{"formula": "Mg2VI6", "sg": "P-31m", "case": "neutral I vacancy, 27-atom cell", "xc": "r²SCAN+D3(BJ)", "cell spin magnetic moment [Bohr magnetons]": 10, "largest local spin magnetic moment μ_spin [Bohr magnetons]": 3.085}
{"formula": "CsK₂CdF₅", "sg": "Immm", "case": "neutral fluorine vacancy defect (VF) (next to 2 Cd), periodic cell with 36 atoms", "xc": "r²SCAN+rVV10", "cell spin magnetic moment [Bohr magnetons]": 1, "largest local spin magnetic moment μ_spin [Bohr magnetons]": 0.063}
{"formula": "Rb₂NaMnO₄", "sg": "P2₁/m", "case": "(010) facet, thickness t = 11.9 Å", "xc": "DFT (PBEsol)", "E_vac − E_CBM [eV]": 2.4}
{"formula": "YMn₄Si₂", "sg": "Cmmm", "case": "(110) facet, thickness t = 14.7 Å", "xc": "r²SCAN-L", "remark": "doubtful: it includes the strain energy of another functional's geometry", "specific surface energy [J/m²]": 2.4}
{"formula": "BaCuCrTe₃", "sg": "P2₁/m", "case": "(010) facet, thickness t = 6.3 Å", "xc": "optB88-vdW", "workfunction [eV]": 3.7}
{"formula": "RuIn₂", "sg": "P4/mmm", "xc": "TPSS", "density of electronic states g(E) within roughly 0.4 eV on either side of the Fermi level [states/eV per atom]": 0.485}
{"formula": "Ca₄Mg₃", "sg": "R3̄", "case": "neutral antisite calcium on the magnesium sublattice (CaMg), 28-atom simulation cell, Ca-rich chemical potentials", "xc": "r2SCAN meta-GGA", "defect formation enthalpy ΔHf [eV]": 0.3}
{"formula": "InAl7N8", "sg": "Cm", "case": "neutral Al vacancy (site 4 of 5), 32-atom cell", "xc": "HSE06 hybrid DFT", "calculated maximum gap around the Fermi energy [eV]": 1.199, "calculated energy gap between occupied and unoccupied states [eV]": 1.052, "cell spin magnetic moment [Bohr magnetons]": 3, "largest local spin magnetic moment μ_spin [Bohr magnetons]": 0.638}
{"formula": "SrN6", "sg": "Fddd", "case": "O substituting for N (3-fold site), 1 in 36", "xc": "PBEsol+D3(BJ)", "remark": "doubtful", "calculated maximum gap around the Fermi energy [eV]": 1.340}
{"formula": "AgCu", "sg": "P4mm", "case": "lithium substitutional on silver (LiAg) (site 2 of 5), 1 in every 20 substituted", "xc": "DFT (PBEsol)", "density of electronic states g(E) within roughly 0.4 eV on either side of the Fermi level [states/eV per atom]": 0.285}
{"formula": "NiAgIn4", "sg": "P4/mmm", "xc": "r2SCAN meta-GGA", "density of electronic states g(E) within roughly 0.4 eV on either side of the Fermi level [states/eV per atom]": 0.390}
{"formula": "Ru₄Co₅", "sg": "I4/mmm", "xc": "DFT (PBEsol)", "volume per atom [Å^3/atom]": 12}
{"formula": "V₃N₂", "sg": "R3̄c", "xc": "PET-OMAD-S (machine-learned potential)", "volume per atom [Å^3/atom]": 9}
{"formula": "L1₂-ordered Pt₃Ag", "case": "zinc substitutional on platinum (ZnPt), 1 in every 24 substituted", "xc": "DFT (PBEsol)", "density of electronic states g(E) within roughly 0.4 eV on either side of the Fermi level [states/eV per atom]": 0.861}
{"formula": "cubic SrTiO3", "sg": "Pm-3m", "experiment": "band gap = 3.25 eV (cubic perovskite)", "xc": "HSE06 hybrid DFT", "calculated maximum gap around the Fermi energy [eV]": 3.344, "calculated energy gap between occupied and unoccupied states [eV]": 3.344}
{"formula": "Ta₃Si", "sg": "P1", "case": "niobium substitutional on tantalum (NbTa) (4-fold site), 1 in every 24 substituted", "xc": "WC", "density of electronic states g(E) within roughly 0.4 eV on either side of the Fermi level [states/eV per atom]": 0.675}
{"formula": "Ga₃Al₂BAs₆", "sg": "P3m1", "case": "silicon substitutional on aluminum (SiAl) (site 1 of 2), 1 in every 6 substituted", "xc": "PBEsol+D3", "remark": "doubtful: it includes the strain energy of another functional's geometry", "substitution energy E_sub [eV]": 1.5}
{"formula": "Mg₂Si₃O₈", "sg": "C2/m", "case": "(110) facet, thickness t = 9.4 Å", "xc": "HSE06 hybrid DFT", "valence band maximum below the vacuum level [eV]": 8.5}
{"formula": "Ni₂Pd₂Cu", "sg": "Cmcm", "xc": "DFT (PBEsol)", "volume per atom [Å^3/atom]": 12}
{"formula": "LaRuCo₂", "sg": "R3m", "xc": "SevenNet-l3i5 (machine-learned potential)", "lowest q = 0 optical phonon frequency ν_opt (minus sign if imaginary) [cm-1]": 45.33}
{"formula": "Li₂SrAg₂P₂", "sg": "R3̄m", "case": "sulfur substitutional on phosphorus (SP), 1 in every 8 substituted", "xc": "HSE06 hybrid DFT", "density of electronic states g(E) within roughly 0.4 eV on either side of the Fermi level [states/eV per atom]": 0.122}
{"formula": "Heusler Ni₂CuSb", "case": "neutral copper vacancy defect (VCu), periodic cell with 32 atoms", "xc": "HSE06 hybrid DFT", "density of electronic states g(E) within roughly 0.4 eV on either side of the Fermi level [states/eV per atom]": 0.349}
{"formula": "ZnAlNO", "sg": "Pca2₁", "case": "(100) facet, thickness t = 13.7 Å", "xc": "HSEsol", "E_vac − E_CBM [eV]": 3.3}
{"formula": "IrPd₂Sn₄", "sg": "R3̄m", "case": "(112̄0) facet, thickness t = 10.5 Å", "xc": "PET-OMat-S (machine-learned potential)", "specific surface energy [J/m²]": 0.8}